Task: estimate the r2SCAN+rVV10 result for the reaction Si-C + HCl → Si-Cl + H-C of one molecule with one Si-C bond in hydrogenated amorphous silicon carbide (SiC:H) with 42% H (modelled as Si40C44H60) (at one 1.89 Å bond picked for a low product, with the attacked Si bonded to 4 C, and the leaving C to 1 H and 3 Si at angles of 84°, 113° and 116° to the bond) (remark: barely checked against measurements; the glass is a bond-switching model; probably about 0.2 eV too low, to judge by coupled cluster on molecules).
Answer: reaction barrier measured from the free molecule and the empty glass 1.53 eV and barrier height from the molecule's lowest-energy configuration adjacent to the bond 1.48 eV

Task: estimate the rev-vdW-DF2//r2SCAN+rVV10 result for the reaction O-Co(C5H5)* + H2S → O-Co(SH)* + CpH (co-reactant's ligand exchange; following O-H* + CoCp2 → O-Co(C5H5)* + CpH; the grafted Co is bonded to one O and one OH of the surface) on hydroxylated α-cristobalite SiO2(101) with 4.9 single silanols per nm² (1.63 nm² supercell) (remark: r2SCAN+rVV10 missed its lab check on barriers; a higher saddle may lie on the way; a spin crossing wasn't calculated; its electronic state is in doubt; the reference surface isn't in its lowest form).
Answer: apparent activation energy (TS relative to the separated reactants) -0.56 eV

Task: estimate the r2SCAN on r2SCAN+rVV10 geometries result for the reaction As-As + HCl → As-Cl + H-As of one molecule with one As-As bond in amorphous phase of As2Se3 (typical single bond, r = 2.52 Å, attacked As (2 Se, 1 As), leaving As (2 Se, 1 As, at 93° and 106° to the bond)) (remark: barely checked against measurements; a learned potential made the glass; other bonds change too; probably about 0.2 eV too low, to judge by coupled cluster on molecules; the highest of 4 saddles).
Answer: reaction barrier measured from the free molecule and the empty glass 1.75 eV and barrier height from the molecule's lowest-energy configuration adjacent to the bond 1.73 eV

Task: estimate the PBE0-D3(BJ) on r2SCAN+rVV10 geometries result for the reaction W-O + HF → W-F + H-O of one molecule with one W-O bond in amorphous phase of WO3 (1.69 Å W–O, a typical choice, attacked W with 6 O around it, leaving O with 1 W around it) (remark: barely checked against measurements; a learned potential made the glass; its cells are open ones, with large voids; probably about 0.2 eV too low, to judge by coupled cluster on molecules; the search is unsure in glasses with a metal; the attacked bond doesn't fully break).
Answer: reaction barrier measured from the free molecule and the empty glass 0.82 eV and barrier height from the molecule's lowest-energy configuration adjacent to the bond 1.19 eV

Q: What does r2SCAN on r2SCAN+rVV10 geometries give for the reaction Si-Si + H2 → Si-H + H-Si of one molecule with one Si-Si bond in Si-rich a-SiN:H with 13 at.% H (Si52N56H16 model) (low-product site with a 2.37 Å Si–Si bond, target Si bound to 3 N and 1 Si, leaving Si bound to 3 N and 1 Si inclined at 98°, 98° and 117° to the bond) (remark: barely checked against measurements; the glass is a bond-switching model; probably about 0.2 eV too low, to judge by coupled cluster on molecules; the highest of 2 saddles)?
A: The reaction barrier measured from the free molecule and the empty glass is 3.20 eV and the barrier height from the molecule's lowest-energy configuration adjacent to the bond is 3.15 eV.

Q: What does PBE0-D3(BJ) on r2SCAN+rVV10 geometries give for the reaction Al-O + H2 → Al-H + H-O of one molecule with one Al-O bond in amorphous phase of Al2SiO5 (scission of a representative 1.76 Å bond, with 4 O around the attacked aluminum and 3 Al around the leaving oxygen, whose other bonds lie 114° and 128° from it) (remark: barely checked against measurements; a learned potential made the glass; probably about 0.2 eV too low, to judge by coupled cluster on molecules; the search is unsure in glasses with a metal; the attacked bond doesn't fully break; a higher saddle may lie on the way)?
A: The reaction barrier measured from the free molecule and the empty glass is 2.43 eV and the barrier height from the molecule's lowest-energy configuration adjacent to the bond is 2.48 eV.

Q: What does r2SCAN+rVV10 give for the reaction GaCH3(g) + NH2* → NH(GaH(CH3))* (insertion in a surface bond) at a surface In atom on otherwise H-covered InN(0001) (H on three top atoms in four, a neighbouring In bears H, 1.30 nm² cell) (remark: not checked against measurements; the path was followed in a higher electronic state; the surface rearranged as it relaxed)?
A: The apparent activation energy (TS relative to the separated reactants) is -1.06 eV and the reverse barrier is 0.76 eV.

Task: estimate the r2SCAN on r2SCAN+rVV10 geometries result for the reaction Si-O + H2S → Si-SH + H-O of one molecule with one Si-O bond in porous organosilicate glass (SiCOH) with two methyl groups to three Si (modelled as Si27C18O45H54) (at one 1.62 Å bond picked as typical, with the attacked Si bonded to 3 O and 1 C, and the leaving O to 2 Si at an angle of 141° to the bond) (remark: barely checked against measurements; the glass is a bond-switching model; probably about 0.2 eV too low, to judge by coupled cluster on molecules).
Answer: reaction barrier measured from the free molecule and the empty glass 1.91 eV and barrier height from the molecule's lowest-energy configuration adjacent to the bond 2.06 eV

Q: What does PBE0-D3(BJ) on r2SCAN+rVV10 geometries give for the reaction S-S + CH3OH → S-OCH3 + H-S of one molecule with one S-S bond in amorphous GeS2 (at one 2.06 Å bond picked for a low product, with the attacked S bonded to 1 S and 1 Ge, and the leaving S to 1 S and 1 Ge at an angle of 95° to the bond) (remark: barely checked against measurements; a learned potential made the glass; probably about 0.2 eV too low, to judge by coupled cluster on molecules; the highest of 2 saddles)?
A: The reaction barrier measured from the free molecule and the empty glass is 3.14 eV and the barrier height from the molecule's lowest-energy configuration adjacent to the bond is 3.56 eV.

Q: What does r2SCAN+rVV10 give for the reaction Ca-O + H2 → Ca-H + H-O of one molecule with one Ca-O bond in amorphous phase of CaMgSi2O6 (one representative 2.33 Å Ca–O bond, attacked Ca bonded to 8 O, leaving O bonded to 1 Si, 1 Mg and 2 Ca at 84°, 91° and 140° to the bond) (remark: barely checked against measurements; a learned potential made the glass; other bonds change too; probably about 0.2 eV too low, to judge by coupled cluster on molecules; the search is unsure in glasses with a metal)?
A: The reaction barrier measured from the free molecule and the empty glass is 2.05 eV.

Q: What does r2SCAN on r2SCAN+rVV10 geometries give for the reaction Te-O + H2O → Te-OH + H-O of one molecule with one Te-O bond in amorphous phase of TeO2 (attack at the Te of one TeO4 unit, 1.86 Å bond taken as typical, leaving O shared by 2 Te with a bridging angle of 156°) (remark: barely checked against measurements; a learned potential made the glass; other bonds change too; probably about 0.2 eV too low, to judge by coupled cluster on molecules)?
A: The reaction barrier measured from the free molecule and the empty glass is 1.51 eV and the barrier height from the molecule's lowest-energy configuration adjacent to the bond is 1.70 eV.

Q: What does PBE0-D3(BJ) on r2SCAN+rVV10 geometries give for the reaction Ta-N + HBr → Ta-Br + H-N of one molecule with one Ta-N bond in amorphous Ta3N5 (at one 2.12 Å bond picked as typical, with the attacked Ta bonded to 6 N, and the leaving N to 4 Ta at angles of 88°, 99° and 171° to the bond) (remark: barely checked against measurements; a learned potential made the glass; other bonds change too; probably about 0.2 eV too low, to judge by coupled cluster on molecules; the search is unsure in glasses with a metal; leaves out any barrier to the bond's final parting)?
A: The reaction barrier measured from the free molecule and the empty glass is 3.48 eV and the barrier height from the molecule's lowest-energy configuration adjacent to the bond is 0.29 eV.

Task: estimate the PBE0-D3(BJ) on r2SCAN+rVV10 geometries result for the reaction Si-C + HBr → Si-Br + H-C of one molecule with one Si-C bond in Si42C10O64 model of amorphous silicon oxycarbide containing 9 at.% carbon and no hydrogen (minimum from a search over such bonds) (remark: barely checked against measurements; the glass is a bond-switching model; probably about 0.2 eV too low, to judge by coupled cluster on molecules; the molecule may have easier ways to react).
Answer: reaction barrier measured from the free molecule and the empty glass 1.12 eV

Q: What does RPBE//r2SCAN+rVV10 give for the etch step (*N)2(*NH)SiF + HF(g) → (*N)(*NH)SiF2 + *NH (HF breaking the Si-N back bond (to *N)) on amorphous Si3N4 surface terminated with 4.3 NH2 and 4.3 NH per nm² (1.16 nm² slab cell, reaction at the Si with starting bonds of 1.61 Å to F and 1.70, 1.78 and 1.82 Å to N, of which the 1.78 Å one is cleaved) (remark: r2SCAN+rVV10 missed its lab check on barriers; a higher saddle may lie on the way; its edge-sharing tetrahedra may be unusually reactive; one patch of a glass that a learned potential made; one site of one small amorphous model; the surface is metastable, as it has a lower form)?
A: The E(TS) − E(separated reactants) is 1.09 eV and the reverse barrier is 1.79 eV.

Q: What does PBE0-D3(BJ) on r2SCAN+rVV10 geometries give for the reaction Ge-Se + NH3 → Ge-NH2 + H-Se of one molecule with one Ge-Se bond in amorphous phase of GeSe2 (attack on the Ge of an GeSe4 unit at one 2.4 Å bond chosen for a low saddle point, leaving Se shared by 2 Ge with a bridging angle of 79°) (remark: barely checked against measurements; a learned potential made the glass; probably about 0.2 eV too low, to judge by coupled cluster on molecules; a higher saddle may lie on the way)?
A: The reaction barrier measured from the free molecule and the empty glass is 0.29 eV and the barrier height from the molecule's lowest-energy configuration adjacent to the bond is 0.77 eV.

Q: What does PBE0-D3(BJ) on r2SCAN+rVV10 geometries give for the reaction Zn-O + NH3 → Zn-NH2 + H-O of one molecule with one Zn-O bond in amorphous InGaZnO4 (mean over 2 typical bonds) (remark: barely checked against measurements; a learned potential made the glass; probably about 0.2 eV too low, to judge by coupled cluster on molecules; the search is unsure in glasses with a metal; the molecule may have easier ways to react; at some sites the attacked bond doesn't fully break)?
A: The reaction barrier measured from the free molecule and the empty glass is 1.82 eV.

Task: estimate the PBE0-D3(BJ) on r2SCAN+rVV10 geometries result for the reaction C-C + HBr → C-Br + H-C of one molecule with one C-C bond in a-C:H network whose H atomic fraction is 36% (represented by C96H54) (attack on C bonded to 2 H and 2 C at one representative 1.58 Å bond, displacing C bonded to 1 H and 3 C at 101°, 106° and 113° to the breaking bond) (remark: barely checked against measurements; the glass is a bond-switching model; probably about 0.2 eV too low, to judge by coupled cluster on molecules; the highest of 2 saddles).
Answer: reaction barrier measured from the free molecule and the empty glass 2.59 eV and barrier height from the molecule's lowest-energy configuration adjacent to the bond 1.91 eV

Task: estimate the RPBE//r2SCAN+rVV10 result for the reaction C2H2(g) → C2H2* (addition to dangling bonds; one C atom bonds to each site) at two neighbouring rebonded atoms at a step's foot (bare Si and bare Si) on clean stepped Si(001)-2×1 with rebonded SB steps (4.73 nm² supercell) (remark: r2SCAN+rVV10 missed its lab check on barriers; a barrierless path may exist; a higher saddle may lie on the way; a lower path may exist; the saddle may be that of another motion; the steps were kept buckled, though a level form with spins is lower in some methods).
Answer: apparent activation energy (TS relative to the separated reactants) -0.30 eV

Task: estimate the HSE06-D3(BJ)//r2SCAN+rVV10 result for the reaction Ge-H* + WF6 → Ge-WF5* + HF (ligand exchange on a hydrogen-ended surface) on Ge(111), with one H on each top Ge atom (1.25 nm² cell) (remark: not checked against measurements).
Answer: apparent activation energy (TS relative to the separated reactants) 1.34 eV and barrier for the back reaction of the adsorbed products 0.81 eV

Task: estimate the r2SCAN on r2SCAN+rVV10 geometries result for the reaction Hf-O + H2 → Hf-H + H-O of one molecule with one Hf-O bond in amorphous Hf2Si2O5N2 (at one 2.17 Å bond picked as typical, with the attacked Hf bonded to 6 O and 1 N, and the leaving O to 1 Si and 2 Hf at angles of 98° and 121° to the bond) (remark: barely checked against measurements; a learned potential made the glass; other bonds change too; probably about 0.2 eV too low, to judge by coupled cluster on molecules; the search is unsure in glasses with a metal; the attacked bond doesn't fully break).
Answer: reaction barrier measured from the free molecule and the empty glass 1.96 eV

Q: What does HSE06-D3(BJ)//r2SCAN+rVV10 give for the ligand transfer O* + MoF6 → O-MoF5* + F*, which hands F to a top Ti atom (originally bonded to 5 O) on clean TiO2(110) (rutile) (1.15 nm² supercell) (remark: not checked against measurements; a barrierless path may exist; sensitive to the slab's thickness)?
A: The energy of the transition state relative to the isolated reactants is -0.43 eV and the reverse barrier is 1.52 eV.

Q: What does r2SCAN+rVV10 give for the reaction Si-O + NH3 → Si-NH2 + H-O of one molecule with one Si-O bond in amorphous Si44O66 (SiOₓ, x = 1.5) (minimum from a search over such bonds) (remark: barely checked against measurements; the glass is a bond-switching model; probably about 0.2 eV too low, to judge by coupled cluster on molecules)?
A: The reaction barrier measured from the free molecule and the empty glass is 0.53 eV.

Task: estimate the rev-vdW-DF2 on r2SCAN+rVV10 geometries result for the reaction Si-N + H2S → Si-SH + H-N of one molecule with one Si-N bond in a-SiOCN (11 at.% H, Si40O40N18C10H14 supercell) (one site chosen for a low TS energy: bond length 1.72 Å, Si under attack bound to 1 O and 3 N, departing N bound to 1 H and 2 Si at 116° and 116° from the bond) (remark: barely checked against measurements; the glass is a bond-switching model; probably about 0.2 eV too low, to judge by coupled cluster on molecules; the attacked bond doesn't fully break).
Answer: reaction barrier measured from the free molecule and the empty glass 0.13 eV and barrier height from the molecule's lowest-energy configuration adjacent to the bond 0.65 eV

Task: estimate the r2SCAN on r2SCAN+rVV10 geometries result for the reaction Si-O + H2S → Si-SH + H-O of one molecule with one Si-O bond in organosilicate glass (SiCOH) with CH2 as a quarter of its bridges (modelled as Si32C16O48H32) (at one 1.62 Å bond picked for a low product, with the attacked Si bonded to 4 O, and the leaving O to 2 Si at an angle of 131° to the bond) (remark: barely checked against measurements; the glass is a bond-switching model; probably about 0.2 eV too low, to judge by coupled cluster on molecules).
Answer: reaction barrier measured from the free molecule and the empty glass 2.69 eV and barrier height from the molecule's lowest-energy configuration adjacent to the bond 2.83 eV

Task: estimate the HSE06-D3(BJ)//r2SCAN+rVV10 result for the reaction AsH2C(CH3)3(g) → AsHC(CH3)3* + H* (dissociative adsorption) at the two atoms of one dimer (bare As and bare As) on clean InAs(001)(2×4)-β2 (dimer of the uppermost layer, lateral cell area of 2.96 nm²) (remark: r2SCAN+rVV10 missed its lab check on barriers).
Answer: apparent activation energy (TS relative to the separated reactants) 0.31 eV and Eb,rev from an intermediate state 1.52 eV

Q: What does rev-vdW-DF2 on r2SCAN+rVV10 geometries give for the reaction Nb-O + CH3OH → Nb-OCH3 + H-O of one molecule with one Nb-O bond in amorphous phase of Nb2O5 (attack at the Nb of one NbO7 unit, 2.05 Å bond taken as typical, leaving O shared by 2 Nb with a bridging angle of 110°) (remark: barely checked against measurements; a learned potential made the glass; other bonds change too; probably about 0.2 eV too low, to judge by coupled cluster on molecules; the search is unsure in glasses with a metal; the attacked bond doesn't fully break)?
A: The reaction barrier measured from the free molecule and the empty glass is 0.90 eV.

Task: estimate the r2SCAN on r2SCAN+rVV10 geometries result for the reaction Hf-O + NH3 → Hf-NH2 + H-O of one molecule with one Hf-O bond in amorphous phase of La2Hf2O7 (at one 1.99 Å bond picked for a low product, with the attacked Hf bonded to 5 O, and the leaving O to 2 Hf and 2 La at angles of 95°, 124° and 127° to the bond) (remark: barely checked against measurements; a learned potential made the glass; other bonds change too; probably about 0.2 eV too low, to judge by coupled cluster on molecules; the search is unsure in glasses with a metal; the attacked bond doesn't fully break; a higher saddle may lie on the way).
Answer: reaction barrier measured from the free molecule and the empty glass 1.22 eV

Q: What does PBE0-D3(BJ) on r2SCAN+rVV10 geometries give for the reaction Na-O + NH3 → Na-NH2 + H-O of one molecule with one Na-O bond in amorphous phase of Na2Si2O5 (at one typical 2.33 Å bond of the attacked NaO5 unit, leaving-group O attached to 1 Si and 3 Na, its other bonds at 94°, 101° and 113° to this one) (remark: barely checked against measurements; a learned potential made the glass; other bonds change too; probably about 0.2 eV too low, to judge by coupled cluster on molecules; the search is unsure in glasses with a metal; the attacked bond doesn't fully break)?
A: The reaction barrier measured from the free molecule and the empty glass is 1.83 eV and the barrier height from the molecule's lowest-energy configuration adjacent to the bond is 2.19 eV.

Q: What does rev-vdW-DF2 on r2SCAN+rVV10 geometries give for the reaction Si-O + NH3 → Si-NH2 + H-O of one molecule with one Si-O bond in amorphous phase of Y2Si2O7 (attack at the Si of one SiO4 unit, 1.67 Å bond taken as typical, leaving O shared by 2 Si with a bridging angle of 123°) (remark: barely checked against measurements; a learned potential made the glass; other bonds change too; probably about 0.2 eV too low, to judge by coupled cluster on molecules; the search is unsure in glasses with a metal)?
A: The reaction barrier measured from the free molecule and the empty glass is 2.61 eV.

Task: estimate the r2SCAN+rVV10 result for the reaction Si-O + HCl → Si-Cl + H-O of one molecule with one Si-O bond in amorphous Si40O70 (SiOₓ, x = 1.75) (attack on Si bonded to 3 O and 1 Si, at one 1.65 Å bond chosen for a low-energy TS, the leaving O linking 2 Si at 146°) (remark: barely checked against measurements; the glass is a bond-switching model; probably about 0.2 eV too low, to judge by coupled cluster on molecules).
Answer: reaction barrier measured from the free molecule and the empty glass 0.79 eV and barrier height from the molecule's lowest-energy configuration adjacent to the bond 1.29 eV